{"compound": "NSn₂Ti₄", "space_group": "I4/mmm", "method": "r²SCAN", "ε_2^inter(3 eV)": 16, "ε_2^inter(5 eV)": 11}
{"compound": "In₂SnZr₉", "space_group": "P4/mmm", "method": "r²SCAN", "reflectivity at 450 nm [%]": 54, "reflectivity at 550 nm [%]": 56, "reflectivity at 633 nm [%]": 57, "reflectivity at 650 nm [%]": 58}
{"compound": "FrRb4Br5", "space_group": "Immm", "method": "r2SCAN+rVV10", "a-axis electron effective mass [mₑ]": 0.37, "electron effective mass along the b axis [mₑ]": 0.37, "electron effective mass along the c axis [mₑ]": 0.39}
{"compound": "C16H11ClN2OS2", "space_group": "P-1", "method": "r2SCAN+rVV10", "volume per atom [Å³ per atom]": 11.3}